Crystal, Case, Functional, Remark, Thermochemical threshold at 0 K [eV]
the gas-phase dissociative electron attachment e⁻ + Se(NH2)(NEt2) → Se(NEt2)⁻ + NH2, -, ωB97M-V//ωB97X-D3(BJ), not checked against measurements, 0.71
gas-phase ion-pair formation e⁻ + ScCl₃(py) → ScCl₃⁻ + pyridine⁺ + e⁻, py: pyridine, PBE0-D3(BJ)//ωB97X-D3(BJ), not checked against measurements, 8.80
gas-phase dissociative ionization e⁻ + AlMe2(StBu) → AlMe(StBu)⁺ + CH3 + 2 e⁻, -, CCSD(T)//ωB97X-D3(BJ), not checked against measurements, 9.54
gas-phase dissociative ionization e⁻ + SiEt(NMe2)2 → SiEt(NMe2) + NMe2⁺ (rearranged) + 2 e⁻, -, r2SCAN-D4//ωB97X-D3(BJ), not checked against measurements, 8.27
the gas-phase ion-pair formation e⁻ + Rh(CO)(PMe3) → Rh(CO)⁻ + PMe3⁺ + e⁻, -, CCSD(T)//ωB97X-D3(BJ), not checked against measurements, 8.29
gas-phase ion-pair formation e⁻ + NbCl4(NHMe) → NbCl4⁻ + NHMe⁺ (rearranged) + e⁻, -, CCSD(T)//ωB97X-D3(BJ), not checked against measurements; some of this molecule's thresholds have a large triples correction, 6.16
gas-phase dissociative ionization e⁻ + BMe2(Me-amd) → BMe2⁺ + Me-amd + 2 e⁻, "Me-amd: N,N'-dimethylacetamidinato", B2GP-PLYP-D3(BJ)//ωB97X-D3(BJ), not checked against measurements, 11.17
gas-phase dissociative ionization e⁻ + ScEt2(NH2) → ScEt2⁺ (rearranged) + NH2 + 2 e⁻, -, B2GP-PLYP-D3(BJ)//ωB97X-D3(BJ), not checked against measurements, 9.75